Computed values

formula  case  method  remark  result
single Br-for-Si substitution in the terminating Ni/Si plane of NiSi(010)  axes b < a < c, Br relaxes off the site  BEEF-vdW on rescaled rev-vdW-DF2 geometries  the same calculation in rev-vdW-DF2 missed its lab check on pure metals  Br_Si defect formation energy with chemical potentials fixed by gas-phase HBr minus ½ H2 for Br and the elemental solid for Si -0.89 eV; E_seg (vs. equivalent site 5.0 Å deep, negative when this site is preferred) -4.28 eV
P-doped Cu(100) (one substitutional dopant, site 5.4 Å below the surface)  -  r²SCAN+rVV10 on rescaled rev-vdW-DF2 geometries  the same calculation in rev-vdW-DF2 missed its lab check on pure metals  E_subst for P replacing Cu, with μ(P) = E(PH3, gas) − (3/2)E(H2, gas) and μ(Cu) = E(solid Cu) per atom -0.11 eV
Hf_Ta defect 4.0 Å beneath the Al-terminated (110) surface of Al3Ta  -  BEEF-vdW on rescaled rev-vdW-DF2 geometries  the same calculation in rev-vdW-DF2 missed its lab check on pure metals  E_sub (Hf replacing Ta, solid Hf and Ta as references) -0.13 eV
Si-doped Rh(100) (one substitutional dopant, site 3.7 Å below the surface)  -  rev-vdW-DF2  this method missed its lab check on pure metals  E_sub (Si replacing Rh, solid Si and Rh as references) -1.09 eV
single substitutional Ag impurity in the surface plane of Pt(111)  -  RPBE on rescaled rev-vdW-DF2 geometries  the same calculation in rev-vdW-DF2 missed its lab check on pure metals  E_sub (Ag replacing Pt, solid Ag and Pt as references) -0.24 eV; E_seg (vs. equivalent site 4.6 Å deep, negative when this site is preferred) -0.40 eV
Si-terminated CoSi2(111) slab with one As atom substituted for Si in its uppermost atomic plane  -  BEEF-vdW on rescaled rev-vdW-DF2 geometries  the same calculation in rev-vdW-DF2 missed its lab check on pure metals; the thin clean slab is slightly more stable with its upper planes slid  E_subst for As replacing Si, with μ(As) = E(AsH3, gas) − (3/2)E(H2, gas) and μ(Si) = E(solid Si) per atom -1.28 eV; E_seg (vs. equivalent site 6.1 Å deep, negative when this site is preferred) -1.39 eV
Hf in place of one Ru atom 0.7 Å below the Ru(10-10) surface  -  BEEF-vdW on rescaled rev-vdW-DF2 geometries  the same calculation in rev-vdW-DF2 missed its lab check on pure metals  E_sub (Hf replacing Ru, solid Hf and Ru as references) -1.52 eV; E_seg (vs. equivalent site 4.6 Å deep, negative when this site is preferred) -0.76 eV
I in place of one N atom in the top plane of the TiN(100) surface  I relaxes off the site  rev-vdW-DF2  this method missed its lab check on pure metals; run without spin, though it may be magnetic  substitution energy (I taken from gaseous HI minus ½ H2, N returned to gaseous NH3 minus 3/2 H2) -0.55 eV
Ni_Al defect 5.5 Å beneath the Al-terminated (110) surface of γ-TiAl  indices of the four-atom cell  RPBE on rescaled rev-vdW-DF2 geometries  the same calculation in rev-vdW-DF2 missed its lab check on pure metals  E_f(Ni_Al) referenced to solid Al and FM bulk Ni 0.33 eV
Ni_Pt defect 4.0 Å beneath the Si-terminated (011) surface of PtSi  axes b < a < c  RPBE on rescaled rev-vdW-DF2 geometries  the same calculation in rev-vdW-DF2 missed its lab check on pure metals  E_f(Ni_Pt) referenced to solid Pt and FM bulk Ni 0.35 eV
S in place of one Co atom 0.9 Å below the Co/Si-terminated CoSi(100) surface  S relaxes off the site  RPBE on rescaled rev-vdW-DF2 geometries  the same calculation in rev-vdW-DF2 missed its lab check on pure metals; the clean slab may be magnetic; metastable, as the impurity lies lower away from the site  S-for-Co replacement energy (reservoirs: gaseous H2S minus H2, ferromagnetic bulk Co) 0.62 eV
O-doped Ir(100) (one substitutional dopant, site 3.8 Å below the surface)  O relaxes off the site  BEEF-vdW on rescaled rev-vdW-DF2 geometries  the same calculation in rev-vdW-DF2 missed its lab check on pure metals; the real surface reconstructs, unlike this one  O-for-Ir substitutional energy with μ(O) = E(H2O, gas) − E(H2, gas) and μ(Ir) = E(solid Ir) per atom 4.40 eV
Na_Ta in a-Ru37Ta37N26  mean over sites  RPBE on r²SCAN geometries  not checked against measurements; a learned potential made the glass; only 2 sites gave a value  substitutional formation energy referenced to bulk Na and bulk Ta 2.14 eV
Ga_Cu defect 1.0 Å beneath the Al-terminated (001) surface of θ-CuAl2  -  r²SCAN+rVV10 on rescaled rev-vdW-DF2 geometries  the same calculation in rev-vdW-DF2 missed its lab check on pure metals  E_subst for Ga replacing Cu, with μ(Ga) = E(GaH3, gas) − (3/2)E(H2, gas) and μ(Cu) = E(solid Cu) per atom -0.99 eV; E_seg (vs. equivalent site 3.5 Å deep, negative when this site is preferred) -0.36 eV
Pt in place of one W atom 4.4 Å below the W(110) surface  -  BEEF-vdW on rescaled rev-vdW-DF2 geometries  the same calculation in rev-vdW-DF2 missed its lab check on pure metals  E_sub (Pt replacing W, solid Pt and W as references) 0.95 eV
Sb_Ir in IrAl(110) (Al/Ir-terminated, site depth 0.3 Å)  Sb relaxes off the site  BEEF-vdW on rescaled rev-vdW-DF2 geometries  the same calculation in rev-vdW-DF2 missed its lab check on pure metals  E_subst for Sb replacing Ir, with μ(Sb) = E(SbH3, gas) − (3/2)E(H2, gas) and μ(Ir) = E(solid Ir) per atom -0.46 eV; E_seg (vs. equivalent site 4.4 Å deep, negative when this site is preferred) -3.86 eV
Al on Ni's site in amorphous Ni50Ta50  mean over sites  r2SCAN  not checked against measurements; a learned potential made the glass; only 2 sites gave a value  substitutional formation energy referenced to bulk Al and bulk Ni -0.19 eV
NiAl(110) slab with one Cu atom substituted at the Al site 2.1 Å below its Al/Ni-terminated surface  -  RPBE on rescaled rev-vdW-DF2 geometries  the same calculation in rev-vdW-DF2 missed its lab check on pure metals  E_sub (Cu replacing Al, solid Cu and Al as references) 1.21 eV; E_seg (vs. equivalent site 4.2 Å deep, negative when this site is preferred) 0.16 eV
Cl in place of one Ni atom in the top plane of the ferromagnetic Ni(111) surface  Cl relaxes off the site  rev-vdW-DF2  this method missed its lab check on pure metals; metastable, as the impurity lies lower away from the site  formation energy of substitutional Cl on the Ni site, with μ_Cl from gas-phase HCl − ½ H2 and μ_Ni from ferromagnetic bulk Ni -0.41 eV; E_seg (vs. equivalent site 4.0 Å deep, negative when this site is preferred) -3.31 eV
Si-terminated C54-TiSi2(111) with one Ti atom 1.8 Å below the surface replaced by Sb  axes a < b < c, Sb relaxes off the site  rev-vdW-DF2  this method missed its lab check on pure metals; the clean surface is partly reconstructed  E_subst for Sb replacing Ti, with μ(Sb) = E(SbH3, gas) − (3/2)E(H2, gas) and μ(Ti) = E(solid Ti) per atom 1.34 eV; E_seg (vs. equivalent site 4.7 Å deep, negative when this site is preferred) -2.19 eV
Al_Ta in a-Ta50C25N25  mean over sites  r2SCAN  not checked against measurements; a learned potential made the glass  substitutional formation energy referenced to bulk Al and bulk Ta 1.02 eV
N_Ru defect 4.3 Å beneath the Al-terminated (100) surface of RuAl  N relaxes off the site  rev-vdW-DF2  this method missed its lab check on pure metals  E_subst for N replacing Ru, with μ(N) = E(NH3, gas) − (3/2)E(H2, gas) and μ(Ru) = E(solid Ru) per atom 2.79 eV
Rh_W in a-W39Si23N38  mean over sites  PBEsol on r²SCAN geometries  not checked against measurements; a learned potential made the glass  substitutional formation energy referenced to bulk Rh and bulk W -0.40 eV
Al in place of one Si atom 0.4 Å below the Si-terminated ZrSi2(021) surface  axes c < a < b  BEEF-vdW on rescaled rev-vdW-DF2 geometries  the same calculation in rev-vdW-DF2 missed its lab check on pure metals  E_sub (Al replacing Si, solid Al and Si as references) 0.45 eV; E_seg (vs. equivalent site 5.3 Å deep, negative when this site is preferred) 0.17 eV
Rh_Ta in a-Ta36Si14N50  mean over sites  PBEsol on r²SCAN geometries  not checked against measurements; a learned potential made the glass; only 1 site gave a value  substitutional formation energy referenced to bulk Rh and bulk Ta 1.20 eV
W_Ti defect 4.0 Å beneath the Al-terminated (110) surface of Al3Ti  -  rev-vdW-DF2  this method missed its lab check on pure metals  E_sub (W replacing Ti, solid W and Ti as references) 0.69 eV
Si-terminated NiSi2(111) slab with one F atom substituted for Si in its uppermost atomic plane  F relaxes off the site  BEEF-vdW on rescaled rev-vdW-DF2 geometries  the same calculation in rev-vdW-DF2 missed its lab check on pure metals  F_Si defect formation energy with chemical potentials fixed by gas-phase HF minus ½ H2 for F and the elemental solid for Si 0.85 eV; E_seg (vs. equivalent site 4.6 Å deep, negative when this site is preferred) -0.85 eV
S_Ir defect 0.6 Å beneath the Si-terminated (011) surface of IrSi  axes b < a < c, S relaxes off the site  r²SCAN+rVV10 on rescaled rev-vdW-DF2 geometries  the same calculation in rev-vdW-DF2 missed its lab check on pure metals  S-for-Ir substitutional energy with μ(S) = E(H2S, gas) − E(H2, gas) and μ(Ir) = E(solid Ir) per atom 0.34 eV
Al/Rh-terminated (110) face of RhAl with one phosphorus atom substituted at a top-layer aluminum site  -  rev-vdW-DF2  this method missed its lab check on pure metals  E_subst for P replacing Al, with μ(P) = E(PH3, gas) − (3/2)E(H2, gas) and μ(Al) = E(solid Al) per atom 0.32 eV; E_seg (vs. equivalent site 4.3 Å deep, negative when this site is preferred) -1.44 eV
Ti substituting for one Si atom at a depth of 2.6 Å in Si/Ti-terminated Ti5Si3(0001)  -  RPBE on rescaled rev-vdW-DF2 geometries  the same calculation in rev-vdW-DF2 missed its lab check on pure metals  E_sub (Ti replacing Si, solid Ti and Si as references) 2.69 eV; E_seg (vs. equivalent site 5.1 Å deep, negative when this site is preferred) -0.31 eV
C_Co in CoAl(110) (Al/Co-terminated, site depth 0.2 Å)  C relaxes off the site  BEEF-vdW on rescaled rev-vdW-DF2 geometries  the same calculation in rev-vdW-DF2 missed its lab check on pure metals  ΔE_subst with CH4(g) → C + 2 H2(g) as the C source and ferromagnetic Co(s) as the Co sink 3.48 eV; E_seg (vs. equivalent site 4.1 Å deep, negative when this site is preferred) -1.93 eV
Cu_Si in RhSi(011) (MnP type, Si termination, depth 1.4 Å)  axes b < a < c  r²SCAN+rVV10 on rescaled rev-vdW-DF2 geometries  the same calculation in rev-vdW-DF2 missed its lab check on pure metals  E_sub (Cu replacing Si, solid Cu and Si as references) 2.53 eV; E_seg (vs. equivalent site 4.2 Å deep, negative when this site is preferred) -0.06 eV